HSE06 predicts that Ir substituting for Zn in rhombohedral ZnInGaO₄ [R3m] (ordered model, charge +3) (remark: its small supercell probably lowers the symmetry) has an iridium–oxygen distance for the 3 closest oxygen neighbors of 1.85 Å, a stretching force constant between iridium and each of its 3 nearest oxygen atoms of 25.9 eV/Å², an Ir–O distance (4th nearest O atom) of 2.00 Å, a bond-stretching force constant k between Ir and its 4th closest O atom of 10.2 eV/Å², an Ir–O distance (5th nearest O atom) of 2.07 Å and a bond-stretching force constant k between Ir and its 5th closest O atom of 7.7 eV/Å².
PBE0-D3(BJ) on r²SCAN+rVV10 geometries predicts that one triplet O2 molecule in ZrO₂ in non-crystalline form (at one cell's lowest site, centred 2.09 Å from the nearest atom of the undisturbed glass, closest contact O to O 2.39 Å) (remark: not checked against measurements; a learned potential made the glass; bonds of the glass change; the search can miss sites where the gas takes an electron or reacts) has a gas insertion energy E_ins (w.r.t. the free gas, negative for binding) of 1.07 eV.
HSE06 gives Nb on Al's site in alpha-Al2O3 [R-3c] (charge +1, spin 1/2, about C1 symmetry, nucleus: Al with 6 O at 1.82 to 2.01 Å, 2.87 Å from the atom with the most spin) (remark: the isotropic part lacks core polarization) a smallest-magnitude principal value of the ²⁷Al hyperfine tensor of 13.2 MHz, a principal ²⁷Al hyperfine coupling of second-largest magnitude of 13.5 MHz and a largest-magnitude principal value of the ²⁷Al hyperfine tensor of 15.6 MHz.
r2SCAN predicts that an O atom (bonded to 3 In at 2.07 to 2.12 Å) in a-InGaO (In:Ga = 2:1) (defect-free, quenched sample 3) (remark: such values missed their lab check; a learned potential made the glass) has a C_Q(¹⁷O) of 6.32 MHz and an electric field gradient asymmetry parameter of 0.07.
HSE06 on r²SCAN geometries gives a Ga atom (bonded to 5 O; to 4 O without the defect; 3.74 Å from the defect) at an O vacancy (charge +2; the missing O was bonded to 2 Ga and 1 Zn; nearest metals Zn at 2.0 Å, Ga at 2.2 Å, Ga at 2.9 Å, Zn at 3.3 Å and Ga at 3.5 Å) in a-GaZnO (Ga:Zn = 1:1) (remark: such values missed their lab check; a learned potential made the glass) a C_Q (e²qQ/h) of ⁷¹Ga of -18.5 MHz.
rev-vdW-DF2 predicts that SiH₃CH₃ on Co/Si-terminated CoSi(100) in the presence of preadsorbed CH₃ (6.8 × 10¹⁴ cm⁻²) (1.17 nm² cell) has an adsorbate net charge from Bader charge analysis of -0.14 e, a work function shift upon adsorption of 0.04 eV and a highest-frequency harmonic mode of the adsorbate of 3040 cm-1.
r2SCAN predicts that an O atom (of a hydroxyl; neighbours Zn at 2.05 Å (which has 5 O), Zn at 2.05 Å (4 O); H at 0.974 Å; 0.97 Å from the defect) at interstitial H (charge -1; as a hydroxyl; nearest metals Zn at 2.5 Å, Zn at 2.7 Å, In at 2.8 Å, In at 2.8 Å and In at 3.0 Å) in a-InZnO (In:Zn = 1:1) (remark: not checked against measurements; a learned potential made the glass; it may ionize in a larger cell; metals trap two of the electrons, and in HSE06 such forms are almost never as stable as charge +1; without the cell's charged background, about 0.2 eV higher per unit of positive charge; with the core hole its sign may differ) has an O 1s XPS binding energy shift (initial-state approximation) referenced to the mean of all O sites in the defect-free film of -0.39 eV and a change in the atom's initial-state O 1s binding energy on introducing the defect of -0.85 eV.
RPBE//r²SCAN+rVV10 gives the etch step (*N)2(*NH)Si(NH2) + HCl(g) → (*N)2(*NH)SiCl + NH3(g) (HCl replacing NH2) on β-Si₃N₄(0001) terminated with 6.0 NH₂/nm² and 6.0 NH/nm² (1.50 nm² cell) (remark: not checked against measurements; a proton is already shared or passed in the adsorbed state) an adsorption energy of the reactant in the initial state, negative when bound of -0.48 eV.
r2SCAN gives Ni on Ca's site next to a vacancy of Ca in CaF2 [Fm-3m] (in the lowest form on its migration path) (remark: a rival form or path lies close; the supercell may bias an open shell's anisotropy; not checked against measurements) a min eig(P_ij), elastic dipole tensor, q = -2, E_F − E_VBM = 0 (positive for expansion) of 0.9 eV, an intermediate principal value of the elastic dipole tensor (positive = expansive) for charge state -2, Fermi level at the VBM of 4.9 eV and a largest principal value of the elastic dipole tensor in charge state -2 with the Fermi level at the VBM (positive for lattice expansion) of 10.1 eV.
r2SCAN gives the phosphorus impurity at a Σ13 (510)/[001] symmetric tilt grain boundary in face-centered cubic copper (1.02 solute atoms per nm²) (remark: this method missed its lab check) an impurity segregation energy at its preferred segregation site, relative to its preferred site in bulk copper (negative if bound) of -0.81 eV.
r²SCAN on HSE06 geometries gives Zn on Ga's site next to a vacancy of Ga in wurtzite GaN [P63mc] (charge -1, spin 3/2, about C1 symmetry, nucleus: Ga with 4 N at 1.90 to 1.96 Å, 1.9 Å from the atom with the most spin) (remark: the isotropic part lacks core polarization; in a test radical the isotropic part was over 25% off the all-electron value) a gallium-69 contact hyperfine constant of -37.7 MHz and a b(⁶⁹Ga) (axial hf term, A∥ = a + 2b) of 0.69 MHz.
DD-PBE0 on HSE06 geometries predicts that Tc substituting for Hf in monoclinic HfO₂ (charge -1, spin 1, about C1 symmetry, nucleus: O with 3 Hf at 2.08 to 2.13 Å, 2.66 Å from the atom with the most spin) has a ¹⁷O Fermi contact term of -14.4 MHz, an anisotropic ¹⁷O hyperfine coupling constant b (A∥ = a + 2b) of -3.01 MHz, a ¹⁷O quadrupolar coupling constant C_Q of 1.57 MHz and a site spin magnetisation (Voronoi-cell integration) of 0.045 electrons.
HSE06 at r²SCAN's lattice gives the Si-Sc pair (Si_{Al}–Sc_{Al}) in w-AlN (charge -1, C1 symmetry, atom: the defect's Si, with 3 N, 1 Al and 1 Sc as neighbours) an Einstein frequency along the stiffest axis (all other atoms fixed) of 558 cm-1.
r²SCAN+rVV10//rev-vdW-DF2 gives the reaction Mo(acac)3* → Mo(CH₃C(O)CC(CH₃)O)(acac)2* + H* on Mo(110) predosed with 14.3 Zn per nm² (1.75 nm² cell, acac: acetylacetonate) (remark: the same calculation in rev-vdW-DF2 missed its lab check on clean surfaces' barriers) an activation energy from the adsorbed reactant of 2.10 eV and an energy of the activated complex relative to the reactant in the gas phase of 1.31 eV.
HISS predicts that V_O + H near the interface of a-HfO₂ on a-In₂O₃ (0.6 Å into the amorphous In2O3 from interface 1) (remark: one site in one model; includes a wider rearrangement of the stack; a lower structure may be missing; the passivant doesn't stay bonded at the defect; its depth differs with its charge; not checked against measurements) has an energy of reaction for passivation, atoms referenced to H₂ molecules, Fermi energy at midgap of a-In₂O₃ (negative = exothermic) of -2.27 eV.
HSE06-D3(BJ)//r²SCAN+rVV10 gives the etch step *ZnF + HF(g) → *ZnF-F + H (on 1 O), where F is shared with Zn and Zn (HF splitting its H-F bond) on fluorinated w-ZnO(0001) bearing 5.6 bridging F per nm² (at a site with one Zn that starts bonded to O at 1.93, O at 1.93, O at 1.94 and F at 2.07 Å, 1.08 nm² cell) (remark: not checked against measurements; other bonds change too; the polar slab has an unscreened field) an energy of the same dissociation from the separated reactants to its lowest product found, which may be bonded otherwise than in the equation of -0.82 eV.